First-principles data

Formula  Symmetry  Case  Method  Remark  Result
MnFeNi₂  Pmmm  -  DFT-PBEsol  not the ground state  volume 10.6 Å³ per atom
CsPbTlBr6  P312  -  r2SCAN+rVV10  -  electron effective mass 1.35 electron masses
SrAgP  P6₃/mmc  (112̄0) surface, d_slab = 8.7 Å  EV93  -  ionization energy 3.10 eV
Zr₃ScCo₈Al₄  Pm3̄m  -  DFT-r2SCAN  -  formation energy -0.41 eV per atom
Au4GeSb3  Pm-3m  neutral Ge-on-Au antisite (next to 6 Sb), 32-atom cell  LDA (VWN)  doubtful  density of states within about 0.4 eV of the Fermi level 0.477 states/eV per atom
CaSn₂Te₃  Immm  (001) surface, d_slab = 13.4 Å  DFT-PBEsol  -  surface energy 0.46 J/m²
NbAl₂W₁₂  I4/m  -  DFT-HSE06  -  volume 15.8 Å³ per atom
Y₂MnGa₃  P6₃/mmc  (101̄0) surface, d_slab = 14.3 Å  optB88-vdW  -  density of states within about 0.2 eV of the Fermi level 0.708 states/eV per atom; spin polarisation near the Fermi level -14.29 %; largest spin moment on one atom 3.357 μB